Computed values

Formula  Symmetry  System  Theory  Remark  Result
antifluorite Be₂B  -  neutral V_Be center, 48 atoms/cell  PBE  -  mean outward shift of the defect site's first shell of neighbours 0.006 Å; largest shift of a host atom 0.051 Å
CuPt-ordered In₀.₅Ga₀.₅As  -  neutral Ga_As center (next to 1 Ga and 3 In), 28-site supercell, all Δμ = 0 relative to the elemental phases  PET-OMat-S (machine-learned potential)  -  formation energy 1.7 eV
NiCoSi₄  -  (112̄0) surface slab, t_film ≈ 9 Å, surface ∥ parent {110}_cubic, outermost Co → Pt  PBEsol  -  mean distance to the nearest neighbour 2.309 Å; height between the outermost atoms 7.769 Å; distance from a replaced site to the nearest atom of the rest of the film 2.430 Å
Ag5Pb2O6  P-31m  In substituting for Pb, 25% In  r2SCAN+rVV10  -  density of states within about 0.4 eV of the Fermi level 0.065 states/eV per atom
TaWMoAs3  Pm  -  r²SCAN  -  density of states within about 0.4 eV of the Fermi level 0.436 states/eV per atom
CoVSi  F4̄3m, cubic  -  PBE  -  computed band gap 0.6 eV
(110)-oriented BiPd₂SrP surface  I4mm, tetragonal  6.6-Å-thick slab  r²SCAN  doubtful  work function 3.6 eV
(001)-oriented CoMo₂S₄ surface  C2/m, monoclinic  10.8-Å-thick slab  r²SCAN  doubtful: it includes the strain energy of another functional's geometry  surface energy 2.1 J/m²